Simulation summary

Within PBEsol ΔSCF on r²SCAN+rVV10 geometries, a surface Ru atom (bonded to 9 Ru, and to Al of the adsorbate; level with the adsorbate-free surface's top heavy atom) beside intact adsorbed AlEt3 on bare (0001)-oriented ruthenium surface (coverage 0.99 per nm²) (remark: its lab check passed, but had no case like this; partly dissociated, with a bond stretched by over 18%) is found to have a core-level Ru 3d5/2 binding energy (from the Fermi level, calibrated to one measured line) of 279.55 eV and a core-level Ru 3d5/2 binding-energy shift (relative to the substrate's own line) of -0.44 eV. Within LAK on r²SCAN geometries, a Ga atom (bonded to 5 O; 3.50 Å from the defect) (the higher in coupling of 2 such) at an O vacancy (charge 0; the missing O was bonded to 1 In and 2 Ga; nearest metals Ga at 1.5 Å, Ga at 1.5 Å, In at 2.3 Å, Ga at 2.7 Å and Ga at 3.5 Å) in In-Ga-Zn oxide (amorphous, 2:3:1 metal atomic ratio) (remark: such values missed their lab check; a learned potential made the glass) is found to have a quadrupole coupling C_Q of ⁷¹Ga of -11.2 MHz. F at the O position complexed with N at the O position (F<sub>O</sub>–N<sub>O</sub>) in bixbyite indium sesquioxide (No. 206) (charge 0, C1 symmetry) was studied in RPBE at r²SCAN's lattice, where its mean distance from N to 4 In neighbours (for the defect's N) equals 2.135 Å and its mean distance from F to 3 In neighbours (for the defect's F) equals 2.269 Å. Within r²SCAN on r²SCAN+rVV10 geometries, a C atom (bonded to H, 2 C and Sc; one of 15 alike) of gaseous tris(cyclopentadienyl)scandium (ScCp3) (isolated molecule) is found to have a Bader charge of C (ground state) of -0.18 e, a Bader charge of C (with the core hole, counting its charge) of -1.26 e and a range of the initial-state C 1s shifts over the like atoms (highest less lowest) of 0.12 eV. The (111) ISF in cubic zinc telluride (No. 216) (under 3% compressive strain along the plane's normal, counting the work against that constant stress) was studied in HSE06 on r²SCAN geometries, where its step in an electron's potential energy across the fault (going towards the cation face) equals -0.020 eV. Within spin-polarized r²SCAN+rVV10 on geometries relaxed without spin, (0001)-oriented wurtzite Al<sub>0.67</sub>Sc<sub>0.33</sub>N between shorted (111)-oriented palladium electrodes (8 cation planes thick, ordered alloy with zigzag chains of the rarer cation, fcc Pd strained to fit the film, abrupt single-domain model) (remark: the same calculation in r2SCAN+rVV10 missed its lab check; includes any change in the interface's bonding) is found to have a change in the electron barrier on polarization switching (pointing away from the electrode minus toward it) of 0.27 eV. a junction of two Si-terminated CaF2-type NiSi<sub>2</sub>(111) electrodes separated by a layer of N with an areal density of 8 atoms nm⁻² (listed from the bottom up, close-packed rows parallel, the two leads twinned) was studied in r²SCAN + Landauer transport (remark: this method missed its lab check on sharp joins of pure metals; an idealized interface; a lower structure may exist), where its specific resistance equals 6.71 fΩ m², its mean electron reflection probability equals 79.3 % and its Landauer conductance per area equals 0.1182 ×10¹⁵ S/m². Within r²SCAN+rVV10//rev-vdW-DF2, the reaction Ti(CH3)Cl2* + AlH3Cl* → TiH(CH3)Cl2* + AlH2Cl* on Al-terminated γ-TiAl(110) (remark: the same calculation in rev-vdW-DF2 missed its lab check; the energy of spin polarization is rev-vdW-DF2's; a bond is so stretched that an adsorbate may be little more than its pieces; no saddle, as the path falls straight to the products; the slab's lower magnetic state isn't used; the top lies below the separated reactants or products) is found to have an energy of the proposed path's top above the separately adsorbed reactants of -0.04 eV.